First-principles data

A neutral vanadium vacancy defect (3-fold site) in V4C2Si (space group No. 63) (calculated in a cell of 42 atoms) was studied in r2SCAN, where its density of states N(E) averaged over approximately EF ± 0.4 eV equals 0.554 states/eV per atom.
A neutral O interstitial in Ba2La4Sb3O2 (space group I4/mmm) (33-atom cell) was studied in PBEsol, where its density of states N(E) averaged over approximately EF ± 0.4 eV equals 0.359 states/eV per atom.
Within r²SCAN+SOC, L10 AuCu(101) surface (space group No. 123) (6.6 Å thick film) (remark: doubtful: it includes the strain energy of another functional's geometry) is found to have an E_surf of 1.17 J/m^2.
LaAl2SnSi (space group No. 63) was studied in PBEsol, where its mean atomic volume equals 21.6 Å3/atom.
Ba8Pt3Pd2 (space group No. 12) was studied in PBEsol, where its density of states N(E) averaged over approximately EF ± 0.4 eV equals 0.523 states/eV per atom, its G_Hill equals 10.30 GPa, its aggregate Young's modulus Y (VRH) equals 27.16 GPa, its νH equals 0.318, its longitudinal wave speed cL in a polycrystal equals 2.467 km/s and its polycrystalline transverse sound velocity equals 1.273 km/s.
Within r2SCAN, a neutral V vacancy in VMn2Al5 (space group I4/mmm) (32-atom cell, from the pure elements) (remark: doubtful) is found to have a ΔEf of 1.16 eV.
SiCO4 (space group P1) was studied in r2SCAN, where its ρ_calc equals 2.425 g/cm³, its avg. NN distance rNN equals 1.440 angstrom, its cell parameter a equals 4.417 angstrom, its b lattice parameter equals 6.110 angstrom, its c-axis lattice parameter equals 6.172 angstrom and its mean separation ⟨d⟩ between silicon and its 4 closest neighbors equals 1.629 angstrom.
Substitutional gallium on the tin site in Cd3ZnSn2O8 (space group No. 44) (substitution level 1/4) was studied in PBEsol, where its calculated largest gap near EF equals 0.466 eV and its calculated HOMO-LUMO energy gap ΔEHL equals 0.000 eV.